Compound  Space group  System  Functional  Remark  Result
β-Si3N4  P63/m  P on Si's site next to P on Si's site, charge -1, spin 1/2, about C1 symmetry, nucleus: Si with 4 N at 1.73 to 1.75 Å, 2.88 Å from the atom with the most spin  PBEsol on HSE06 geometries  this charge is never the stable one  spin density integrated over the atom's Voronoi cell 0.019 electrons
o-HfO2  #29  oxygen-site vacancy, charge -1, spin 1/2, on the O site with 4 Hf at a mean 2.18 Å, about C1 symmetry, nucleus: Hf with 6 O at 2.04 to 2.23 Å, 3.38 Å from the atom with the most spin  PBEsol on HSE06 geometries  the electron may be partly the host's own  spin density integrated over the atom's Voronoi cell 0.097 electrons
GaN  -  iron substituting for gallium, charge 0, spin 5/2, about C3v symmetry, nucleus: Fe with 4 N at 1.96 to 1.97 Å, part of the defect and with the most spin  r2SCAN on HSE06 geometries  -  spin density integrated over the atom's Voronoi cell 3.993 electrons
diamond cubic Si  Fd-3m  Cu on Si's site, charge +1, spin 1, about C3v symmetry, nucleus: Cu with 4 Si at 2.35 to 2.42 Å, part of the defect and with the most spin  HSE06  the ground state is unsure  spin density integrated over the atom's Voronoi cell 0.354 electrons; s-projected spin magnetization within the atom's PAW sphere -0.003 electrons; p-orbital spin population in the atom's PAW sphere 0.076 electrons; d-projected spin magnetization within the atom's PAW sphere 0.068 electrons
Si2N2O  #36  fluorine substituting for oxygen neighboring a silicon-site vacancy, charge -2, spin 1/2, about C1 symmetry, nucleus: Si with 1 O at 1.63 Å and 3 N at 1.68 to 1.76 Å, 1.68 Å from the atom with the most spin, mean of 2 alike  r2SCAN on HSE06 geometries  -  spin density integrated over the atom's Voronoi cell 0.003 electrons
hafnon (HfSiO4)  -  hydrogen in an interstitial position, charge 0, spin 1/2, about C2 symmetry, nucleus: Hf with 8 O at 2.11 to 2.26 Å, 4.14 Å from the atom with the most spin, mean of 2 alike  PBEsol on HSE06 geometries  this charge is never the stable one  spin density integrated over the atom's Voronoi cell 0.009 electrons
4H-SiC  P63mc  Mg on Si's site next to a vacancy of Si, 4H polytype, charge +1, spin 3/2, on the quasi-cubic site of Si and the quasi-cubic site of Si, about C1 symmetry, nucleus: Si with 4 C at 1.86 to 1.88 Å, 1.86 Å from the atom with the most spin  PBEsol on HSE06 geometries  a state with opposed spins is lower; the ground state is unsure  spin density integrated over the atom's Voronoi cell 0.019 electrons
zinc-blende Si0.5Ge0.5  -  phosphorus substituting for germanium neighboring a silicon-site vacancy, an ordered alloy, charge -1, spin 1, about C3v symmetry, nucleus: Si with 4 Ge at 2.40 to 2.41 Å, 2.41 Å from the atom with the most spin, mean of 3 alike  HSE06  the ground state is unsure  spin density integrated over the atom's Voronoi cell 0.028 electrons; s-projected spin magnetization within the atom's PAW sphere 0.001 electrons; p-orbital spin population in the atom's PAW sphere 0.005 electrons; d-projected spin magnetization within the atom's PAW sphere 0.002 electrons
GaP  -  gallium-site vacancy neighboring a phosphorus-site vacancy, charge -1, spin 1/2, about Cs symmetry, nucleus: Ga with 4 P at 2.36 to 2.38 Å, 3.71 Å from the atom with the most spin, mean of 2 alike  r2SCAN on HSE06 geometries  this charge is never the stable one  spin density integrated over the atom's Voronoi cell 0.008 electrons
Ge  -  vacancy, at the measured lattice, charge -1, spin 1/2, about Cs symmetry, nucleus: Ge with 4 Ge at 2.45 to 2.47 Å, 4.2 Å from the atom with the most spin, mean of 2 alike  PBEsol on HSE06 geometries  probably depends on the cell's size; sensitive to the k-mesh  spin density integrated over the atom's Voronoi cell 0.030 electrons
GaAs  -  fluorine substituting for arsenic, charge +1, spin 1/2, about Cs symmetry, nucleus: Ga with 3 As at 2.45 to 2.48 Å, with the most spin  PBEsol on HSE06 geometries  this charge is never the stable one  spin density integrated over the atom's Voronoi cell 0.321 electrons
tetragonal rutile SnO2  -  titanium substituting for tin, charge +1, spin 1/2, about C2v symmetry, nucleus: Sn with 6 O at 2.05 to 2.09 Å, 4.83 Å from the atom with the most spin, mean of 4 alike  DD-PBE0 on HSE06 geometries  -  spin density integrated over the atom's Voronoi cell 0.000 electrons
quartz (SiO2)  #154  oxygen self-interstitial neighboring the oxygen self-interstitial, charge 0, spin 1, about C1 symmetry, nucleus: Si with 4 O at 1.60 to 1.62 Å, 2.82 Å from the atom with the most spin  r2SCAN on HSE06 geometries  -  spin density integrated over the atom's Voronoi cell 0.000 electrons
C  Fd-3m  Cl on C's site, charge -2, spin 1/2, about Cs symmetry, nucleus: C with 4 C at 1.53 to 1.55 Å, 2.34 Å from the atom with the most spin, mean of 2 alike  r2SCAN on HSE06 geometries  -  spin density integrated over the atom's Voronoi cell 0.028 electrons
α-quartz GeO2  P3121  B on Ge's site, charge +1, spin 1, about C1 symmetry, nucleus: O with 1 B at 1.56 Å and 1 Ge at 1.90 Å, with the most spin  r2SCAN on HSE06 geometries  a lower, rearranged state exists  spin density integrated over the atom's Voronoi cell 0.781 electrons
rutile (TiO2)  -  iron substituting for titanium, charge +1, spin 3/2, about C2v symmetry, nucleus: Fe with 6 O at 1.77 to 2.04 Å, part of the defect and with the most spin  HSE06  this charge is never the stable one; the ground state is unsure  spin density integrated over the atom's Voronoi cell 2.840 electrons; s-projected spin magnetization within the atom's PAW sphere 0.015 electrons; p-orbital spin population in the atom's PAW sphere 0.023 electrons; d-projected spin magnetization within the atom's PAW sphere 2.781 electrons